DFT results

Within GGA-PBEsol, a neutral iron antisite on the hafnium site (FeHf) (8-fold site) in tetragonal Hf4FeZn3 (P4/mmm) (supercell size: 32 atoms) is found to have a spin polarisation near the Fermi level of 9.13 %.

Within LDA, tetragonal NaAlSe2(100) surface (I4/mcm) (15.1 Å thick film) is found to have an ionization potential of 6.18 eV.

A cadmium atom occupying an indium lattice site (CdIn) (site 2 of 2) in triclinic InTeH (P1) (on 1 of 8 sublattice sites) was studied in HSE06+D3(BJ), where its computed widest gap near the Fermi level equals 1.447 eV and its computed gap between filled and empty levels equals 0.000 eV.

Within HSE03, rhombohedral SrNiCu2Ga4 (R-3m) is found to have a density of states within about 0.2 eV of the Fermi level of 0.296 states/eV per atom.

Within SevenNet-l3i5 (machine-learned potential), monoclinic In2Ga13Al9N15P9 (Cm) (dopant pair: middle) (remark: doubtful: the cells may differ in a second way, such as a distortion that only some of them made, so their differences needn't come from the stated change) is found to have an interaction energy of the pair (negative for attraction) of -0.724 eV.

Within PET-OMat-S (machine-learned potential), tetragonal Pd4AuZn5 (P4/mmm) is found to have a lowest optical phonon at the zone centre (negative if imaginary) of 40.55 cm⁻¹.

hexagonal TaNi6Zn (P-6m2) was studied in GGA-PBEsol, where its density of states within about 0.4 eV of the Fermi level equals 0.850 states/eV per atom.

trigonal TlMnSbI6 (P312) was studied in r²SCAN, where its formation energy equals -0.76 eV per atom.

A neutral gallium vacancy defect (VGa) in cubic Zr6AuGa (Pm-3) (supercell size: 32 atoms) was studied in r²SCAN, where its density of states within about 0.4 eV of the Fermi level equals 0.964 states/eV per atom.

The (11-20) surface plane of hexagonal PbSe (lead(II) selenide) (P6_3/mmc) (8.4 Å thick film) was studied in GGA-PBEsol, where its surface energy equals 0.34 J/m².

A neutral Se-on-Sn antisite in Sc4SnC2Se (P-6m2) (32-atom cell, from the pure elements) was studied in PET-OMat-S (machine-learned potential), where its formation energy equals -0.65 eV.

Within r2SCAN+rVV10, orthorhombic Ti3Ru(010) surface (Immm) (8.9 Å thick film) is found to have a computed band gap of 0.00 eV.